* triclinic Ge4SeS3 (P-1, No. 2), Li at the Ge position, chemically ordered alloy, 2i site, 3 S neighbors, mean bond length 2.44 Å: HSE06 hybrid DFT distance from the Li atom to its nearest neighbour, S (charge -1) 2.40 Å, displacement of the Li atom from the lattice site (charge -1) 0.29 Å